With r2SCAN+rVV10, we obtain for C6H6I2N2O (space group P-1) an elastic constant (C44) of 16.6 GPa, an elastic constant (C55) of 10.5 GPa, an elastic constant (C66) of 7.0 GPa, an elastic constant (C14) of -1.2 GPa, an elastic constant (C15) of 1.5 GPa and an elastic constant (C16) of -0.7 GPa.
With r²SCAN, we obtain for IrInLaO6 (space group P-31c) an elastic constant (C11) of 226 GPa, an elastic constant (C12) of 131 GPa, an elastic constant (C13) of 98.0 GPa, an elastic constant (C33) of 137 GPa, an elastic constant (C44) of 53.3 GPa and an elastic constant (C15) of 15.7 GPa.
Calculations on PtSi4P4 (space group P1) with r²SCAN yield an elastic constant (C11) of 170 GPa, an elastic constant (C12) of 64.5 GPa, an elastic constant (C13) of 81.4 GPa, an elastic constant (C22) of 231 GPa, an elastic constant (C23) of 53.4 GPa and an elastic constant (C33) of 179 GPa.
Calculations on V3SiN (space group Cmcm) with r²SCAN yield an elastic constant (C11) of 380 GPa, an elastic constant (C12) of 169 GPa, an elastic constant (C13) of 172 GPa, an elastic constant (C22) of 322 GPa, an elastic constant (C23) of 154 GPa and an elastic constant (C33) of 465 GPa.